{"compound": "bare Cu(100) surface", "system": "ordered monolayer of the carboxylic acid C7HF5O2 (R-COOH → RCOO* + ½ H2, R = pentafluorophenyl), coverage 2.63 molecules nm⁻², 1 per surface cell", "method": "BEEF-vdW on rev-vdW-DF2 geometries", "remark": "this kind of calculation missed its lab check; such changes were mostly too negative", "change in work function after coating (Δφ) [eV]": 0.20}
{"compound": "4-atom Zn nanocluster on a single-layer 1T-PtSe2 nanosheet", "system": "no chemical reaction with the support", "method": "HSE06+D3(BJ)//r²SCAN+rVV10", "remark": "the same calculation in r2SCAN+rVV10 missed its lab check; the program warned about an electronic state; the flat form isn't level", "heaped or upright minus flat-lying energy difference [eV]": 0.13}
{"compound": "RuTi", "space_group": "Pm-3m", "system": "dissolved Y, rich limits set by the pure elements or spontaneous vacancies, ignoring other compounds", "method": "PBEsol on r²SCAN geometries", "remark": "the same calculation in r2SCAN missed its lab check; this route is in doubt", "equilibrium activation energy for diffusion by the Ti vacancy mechanism, relative to its most stable site (Ru-rich limit) [eV]": 4.62, "activation energy for Ti-vacancy-mediated diffusion at equilibrium under Ti-rich conditions, referenced to the most stable site [eV]": 6.13}
{"compound": "ZB GaAs", "system": "C incorporated on the As sublattice adjacent to a Ga-site vacancy, net spin moment: 2 μB for charge -2, 1 μB for charge -3", "method": "DD-r²SCAN + one-dimensional multiphonon theory with HSE06 coupling", "remark": "the pair isn't bound at some charges; other routes probably dominate; such values missed their lab check badly, and real capture can be far faster", "direct multiphonon-emission cross section for conduction-band electron capture at 300 K, q = -2 [cm²]": 2.6e-20}
{"compound": "bare GaN(10-10)", "system": "C atom (in C2H7Si; bonded to 3 H and Si; one of 2 alike) of reacted SiHMe3 (split into C2H7Si (on N) and CH3 (on Ga)), coverage 1.01 per nm²", "method": "r²SCAN ΔSCF on r²SCAN+rVV10 geometries", "remark": "its lab check passed, but had no case like this; other products may be lower", "C 1s BE (vs. E_vac of the adsorbate-free surface, one-point calibration to experiment) [eV]": 289.28}
{"compound": "the gas-phase protolysis IrF6 + CH3CH2OH → Ir(CH3CH2O)F5 + HF", "method": "r²SCAN-D4//ωB97X-D3(BJ)", "remark": "the same calculation in ωB97M-V missed its lab check on transition metals' reaction enthalpies; strong spin-orbit coupling is left out", "Δ_rH(298 K) [kJ mol⁻¹]": -64.3}
{"compound": "amorphous In-Ga-Zn-O (In:Ga:Zn = 2:3:1)", "system": "O atom (bonded to 3 In at 2.01 to 2.16 Å), pristine, quenched model 8", "method": "r²SCAN with semicore states", "remark": "such values missed their lab check; a learned potential made the glass", "electric quadrupole coupling constant C_Q of the O-17 nucleus [MHz]": 4.43}
{"compound": "O vacancy in the near-interface region of amorphous Al2O3 on a single MoS2 layer", "system": "a-Al2O3 side, 1.5 Å from interface 1, site with 3 Al nearest neighbors", "method": "TASK", "remark": "one site in one model; includes a wider rearrangement of the stack; not converged with the cell's size; a charge may be bound only by the small cell; a lower structure may be missing; the same calculation in HSE06 missed its lab check", "effective correlation energy U_eff at charge state +1 [eV]": -2.18}
{"compound": "partially F-substituted Ge(100)-(2×1):H (one H per dimer atom, 6.3 H nm⁻² exchanged for F)", "system": "surface area of 1.28 nm² per cell", "method": "r²SCAN+rVV10", "remark": "from a provisional projection", "arithmetic mean of the F-Ge ICOHP over added F atoms bonded to 1 Ge [eV]": -7.13, "mean F-Ge bond order (ICOBI) for added F bonded to 1 Ge": 0.70}
{"compound": "wurtzite BeO", "space_group": "P6_3mc", "system": "F incorporated on the O sublattice adjacent to a Be-site vacancy, most stable configuration of each charge state", "method": "HSEsol", "remark": "not checked against measurements", "acceptor level (1-/0) above E_v [eV]": 1.76, "d(E_T − E_V)/dp, 0/-1 level [meV/GPa]": 5, "pressure coefficient of the (0/-1) transition level relative to the conduction band, as depth below the CBM [meV/GPa]": 44}
{"compound": "sphalerite ZnSe", "system": "H interstitial defect, net spin moment: 1 μB for charge 0, 0 μB for charge -1", "method": "r²SCAN", "remark": "one charge is never the lowest (negative U); one vibration describes it poorly; from an extrapolated curve; such barriers missed their lab check, and real ones can be far lower", "electron capture barrier from Marcus theory (initial charge state 0) [eV]": 0.01, "ΔE_b for hole capture, q = -1 (classical, from potential energy curves along the configuration coordinate) [eV]": 0.02, "Marcus-theory energy barrier to hole capture, initial charge -1 [eV]": 0.00}
{"compound": "monoclinic ZrO2", "system": "Hf incorporated on the Zr sublattice adjacent to N incorporated on the O sublattice, charge -1, on the O site with 4 Zr at 2.15 to 2.27 Å, atom: N with 3 Zr at 2.12 to 2.19 Å, 1 Hf at 2.18 Å and 4 O at 2.60 to 2.72 Å, part of the defect", "method": "r²SCAN ΔSCF", "remark": "such values missed their lab check", "N 1s binding energy minus that of nitrogen substituting for oxygen in charge state -1 [eV]": 0.00, "N 1s initial-state CLS vs. N_O (q = -1) [eV]": -0.04, "core-hole screening contribution to the N 1s binding-energy shift with respect to substitutional N_O with charge -1 [eV]": 0.04}
{"compound": "α-cristobalite SiO2(101) with 4.9 single silanols per nm²", "system": "band of the torsion of OH bonded to Si (one mode per cell) at the reacting site after the step Ge-O-H* + HfCl4 → Ge-O-HfCl3* + HCl (earlier: GeCl4 binds at O-H and loses Cl as HCl, then H2O replaces the grafted group's Cl with OH, releasing HCl (three times)), 1.6 nm² cell", "method": "GGA-PBEsol", "remark": "not checked against measurements; the product may have lower forms; less sure, as it couples to atoms that were held", "per-cell infrared absorption intensity for light polarized normal to the surface [km/mol]": 2.9}
{"compound": "slab model of the orthorhombic Pca21 Hf0.5Zr0.5O2 (001) surface (free-standing, 4 cation layers)", "system": "P along c, Hf and Zr ordered on alternate planes, 1×2 in-plane supercell, transfer of 1 O²⁻ per 53 Å² from the negative side to the positive side", "method": "one-shot HSE06 on r²SCAN+rVV10 orbitals and geometries", "remark": "not checked against measurements; it may have no barrier to the lower form; only metastable; the k-mesh can miss a band edge", "bulk-referenced electron affinity (positive polarization face) [eV]": 2.61}
{"compound": "rutile GeO2", "space_group": "P4_2/mnm", "system": "Ar interstitial defect, ground-state configuration along the migration path", "method": "HSE06", "remark": "not checked against measurements", "relaxation volume in charge state 0 [Å3]": 23.1}
{"compound": "amorphous In-Ga-Zn-O (In:Ga:Zn = 10:1:1)", "system": "O atom (bonded to 3 In and 1 Ga; 3.37 Å from the defect) at an O vacancy with one H 3.6 Å away (charge -1; as H on metal; the missing O was bonded to 3 In and 1 Zn; the metals nearest to the vacant site are In at 1.7 Å, In at 2.0 Å, In at 2.3 Å, In at 3.5 Å and In at 3.9 Å)", "method": "r²SCAN", "remark": "not checked against measurements; a learned potential made the glass; it may ionize in a larger cell; metals trap two of the electrons, and in HSE06 such forms are almost never as stable as charge +1; without the cell's charged background, about 0.2 eV higher per unit of positive charge; with the core hole its sign may differ", "O 1s binding energy shift in the initial-state approximation, relative to the O mean in the pristine film [eV]": 0.34, "defect-induced initial-state shift in the O 1s binding energy of the same atom [eV]": 0.03}
{"compound": "amorphous Al2O3 with 7.2 F atoms/nm²", "system": "surface Al atom (bonded to F and 4 O, and to C of the adsorbate; 1.7 Å below the adsorbate-free surface's top heavy atom) beside intact adsorbed Pt(MeCp)Me3, adsorbed at a surface density of 0.90 × 10¹⁴ per cm²", "method": "r²SCAN ΔSCF on r²SCAN+rVV10 geometries", "remark": "its lab check passed, but had no case like this; one small patch, and a learned potential made the glass; the surface is metastable, as it has a lower form", "Al 2p3/2 BE shift from the substrate signal [eV]": 0.20, "Al 2p3/2 BE shift from the substrate line (initial-state part only) [eV]": 0.64, "final-state contribution to the Al 2p3/2 core-level shift relative to the substrate peak [eV]": -0.44}
{"compound": "amorphous In-Ga-Zn-O (In:Ga:Zn = 2:1:1)", "system": "nearest metal to an H on metal at an O vacancy holding one H (charge +1)", "method": "r²SCAN", "remark": "such values missed their lab check, which had only other elements; a learned potential made the glass; some sites include a lasting rearrangement of the glass", "mean magnitude of the ¹¹⁵In quadrupolar coupling constant C_Q over 9 sites where that atom is In [MHz]": 247, "minimum magnitude of the ¹¹⁵In quadrupolar coupling constant C_Q over 9 In sites [MHz]": 111, "max abs(C_Q) for ¹¹⁵In over 9 sites where that atom is In [MHz]": 406, "1σ variation over 9 In sites in the unsigned ¹¹⁵In NMR quadrupolar coupling C_Q [MHz]": 113, "site-averaged ¹¹⁵In quadrupolar coupling magnitude abs(C_Q) over 6 sites bonded to 4 O and 1 H [MHz]": 279, "site-averaged ¹¹⁵In quadrupolar coupling magnitude abs(C_Q) over 3 sites bonded to 5 O and 1 H [MHz]": 181}
{"compound": "pristine TiN (100) facet", "system": "S atom (bonded to 2 O, and to Ti of the surface) of intact adsorbed SO2, adsorbed at a surface density of 0.86 × 10¹⁴ per cm²", "method": "r²SCAN+rVV10", "d_S-O [angstrom]": 1.60, "S(adsorbate)-Ti(surface) bond distance [angstrom]": 2.59, "vertical offset Δz from the highest non-H atom of the pre-adsorption surface [angstrom]": 2.2}
{"compound": "CF2 on clean 4H-SiC(11-20)", "system": "0.93 intact molecules per nm²", "method": "r²SCAN+rVV10", "remark": "at best metastable, as a reacted form is lower in r2SCAN+rVV10", "net Bader charge of the adsorbate [e]": -0.67, "vacuum level shift upon adsorption [eV]": 0.20}
{"compound": "hexagonal La2O3", "system": "Hf incorporated on the La sublattice adjacent to a H interstitial defect, charge -1, spin 1/2, about Cs symmetry, nucleus: O with 4 La at 2.32 to 2.41 Å, 2.41 Å from the atom with the most spin, mean of 2 alike", "method": "PBEsol on HSE06 geometries", "remark": "a lower, rearranged state exists; the cell is far too small for this state", "¹⁷O A_iso [MHz]": -0.31, "anisotropic ¹⁷O hyperfine coupling constant b (A∥ = a + 2b) [MHz]": -3.31, "electric quadrupole interaction constant eQV_zz/h of O-17 [MHz]": 0.84, "net unpaired spin inside the atomic Voronoi polyhedron [electrons]": 0.068}
{"compound": "ferroelectric o-phase (Pca21) Hf0.5Zr0.5O2 (001) layer between two grounded O-terminated RuO2 (100) contacts", "system": "8 cation planes thick, ordered alloy, rutile RuO2 strained to fit the film, abrupt single-domain model, polarization counted from cubic fluorite, with 1 O added for each outermost cation at its top interface, polarized toward the top interface, planes counted from the interface that the polarization points away from", "method": "r²SCAN+rVV10", "remark": "not checked against measurements", "layer-averaged cation Bader charge (cation layer 7) [e]": 2.66, "layer-averaged cation Bader charge (cation layer 8) [e]": 2.64}
{"compound": "bare Rh(111) surface", "system": "ordered monolayer of the thiol C6H5F9S (R-SH → RS* + ½ H2, R = 1H,1H,2H,2H-perfluorohexyl), coverage 3.22 molecules nm⁻², 2 per surface cell", "method": "rev-vdW-DF2", "gauche defect count of the molecular tails [per cell]": 0, "avg. no. of bonds to substrate [per molecule]": 3, "average S–Rh bond length (molecule–surface) [angstrom]": 2.48}
{"compound": "Cu at the coincidence interface of Ir(111) with bcc Ta(110)", "system": "one solute atom per 0.77 nm², matched at 6:5 surface cells, rotated by 19.5°, Ta strained by 0.8% and -1.3%", "method": "GGA-PBEsol", "remark": "the same calculation in r2SCAN missed its lab check; an idealized interface, with no sites tried inside the Ta; the conductor would break within itself first", "Rice-Wang change in cleavage work per impurity atom (negative when embrittling), impurity left on the Ta side of the cleaved interface [eV]": -0.26}
{"compound": "CuAu-type GaInAs2", "system": "Be incorporated on the Ga sublattice adjacent to S incorporated on the As sublattice, alternating In and Ga (001) layers (actual alloy largely disordered), q = 0, point group Cs", "method": "RPBE at r²SCAN's lattice", "bond length r(Be–S) at the defect centre (64-site cell, one-point Brillouin-zone sampling) [angstrom]": 2.234}
{"compound": "an extra Ti atom in organosilicate glass (SiCOH) with CH2 as a quarter of its bridges", "system": "charge 0, mean over cells", "method": "r²SCAN+rVV10 on r²SCAN geometries", "remark": "not checked against measurements; the glass is a bond-switching model; charge or spin leaves the guest in some cells; a lower path may be missing", "barrier for 10 Å migration out of its deepest site [eV]": 2.52}
{"compound": "bulk BP (F-43m) in which Si substitutes for 6.25% of the P (N_Si = 2.7×10²¹ cm⁻³)", "system": "periodically repeated neutral dopants, lattice constants fixed at the undoped r2SCAN values, no SOC", "method": "LAK on r²SCAN geometries", "remark": "not checked against measurements", "dopant scattering strength for holes 0.48 eV from the band edge at scattering vector 0.98 Å⁻¹, as rms matrix element times cell volume [eV Å³]": 82}
{"compound": "amorphous gallium-zinc oxide (1:2 Ga:Zn)", "system": "O atom (bonded to 1 Ga and 3 Zn; to 1 Ga and 2 Zn without the defect; 3.74 Å from the defect) at an O vacancy holding two H (charge +2; as one H on metal and a hydroxyl; the missing O was bonded to 4 Zn; nearest metals Zn at 1.8 Å, Zn at 1.9 Å, Zn at 2.1 Å, Zn at 2.4 Å and Zn at 3.4 Å)", "method": "HSE06 on r²SCAN geometries", "remark": "such values missed their lab check; a learned potential made the glass", "electric quadrupole coupling constant C_Q of the O-17 nucleus [MHz]": 3.82}
{"compound": "S substituting for Co at the coincidence interface of Si-terminated CoSi2(111) with Ru(0001)", "system": "one solute atom per 0.86 nm², matched at 7:13 surface cells, rotated by 5.2°, Ru strained by 2% and 2%", "method": "RPBE", "remark": "not checked against measurements; an idealized interface, with no sites tried inside the Ru", "segregation energy at the most stable site, relative to a substitutional site in bulk CoSi2 (negative = favorable segregation) [eV]": -0.37}
{"compound": "monoclinic HfO2", "space_group": "P21/c", "system": "S on O's site next to interstitial Cu, in its lowest form at each charge", "method": "DD-r²SCAN", "remark": "not checked against measurements", "relaxation volume for q = +1, E_F at the VBM [Å3]": 6.8, "Ω_rel for q = +1 with E_F at the conduction-band minimum [Å3]": 8.0, "dΔE_f/dε for (001) in-plane biaxial strain (positive in tension), q = +1, ε_F = 0 at the VBM [meV/%]": -358, "dE_f/dε (uniaxial stress ∥ [100], tensile ε > 0, q = +1, E_F = E_VBM) [meV/%]": 1}
{"compound": "β-Si3N4", "system": "Ge incorporated on the Si sublattice adjacent to P incorporated on the Si sublattice, net spin moment: 1 μB for charge -2, 0 μB for charge -3", "method": "HSE06 + one-dimensional multiphonon theory", "remark": "it has rearranged away from the named sites; one charge is never the lowest (negative U); the pair isn't bound at some charges; the repulsion is overstated; such values missed their lab check badly, and real capture can be far faster", "direct multiphonon-emission cross section for conduction-band electron capture at 300 K, q = -2 [cm²]": 1e-20, "direct multiphonon-emission cross section for conduction-band electron capture at 150 K, q = -2 [cm²]": 3.6e-22, "direct multiphonon-emission cross section for conduction-band electron capture at 450 K, q = -2 [cm²]": 4.6e-20, "electron capture coefficient C_n at 300 K by direct multiphonon capture, initial charge state -2 [cm³/s]": 1.4e-13, "thermal activation energy of σ_n near 300 K, electron capture at q = -2 [eV]": 0.11}
{"compound": "OH-terminated amorphous InGaZnO4 (6.9 OH nm⁻²)", "system": "band of the C-C stretch of CH3 bonded to C (mixed with the O-C stretch of CH bonded to two C and O; the lower in wavenumber of 2 such; one mode per cell) at the reacting site after the step O-AlMe(OiPr)* + H2O → O-Al(OH)(OiPr)* + CH4 (earlier: AlMe2(OiPr) monomer binds at O-H and loses Me as CH4), in-plane cell area of 1.2 nm²", "method": "rev-vdW-DF2", "remark": "one small patch, and a learned potential made the glass; the product may have lower forms", "d_avg of the bonds involved in the stretching mode [angstrom]": 1.521}